With HSE06, we obtain for an O vacancy with 2 N in place of 2 O beside it near the interface of amorphous SiO2 on amorphous InGaZnO4 (6.4 Å into the amorphous InGaZnO4 from interface 1) (remark: one site in one model; one charge is only metastable; the defect moves or rebonds away from this site; a nearby site is lower; a lower state of another sort isn't counted; includes a wider rearrangement of the stack; an unsure charge correction; this method missed its lab check) a transition level above valence band of amorphous InGaZnO4 (+5/+4) of 4.91 eV.